First-principles data

V3Ru2Ga2 (space group R-3m), (10-11) surface, 3.6 Å film
functional: PBEsol
density of states within about 0.2 eV of the Fermi energy: 1.270 states/eV per atom

orthorhombic Ag₃TeSe₄ (space group Pmn2₁), (010) slab, 14.5 Å film
functional: r²SCAN+SOC
density of states within about 0.2 eV of the Fermi energy: 0.523 states/eV per atom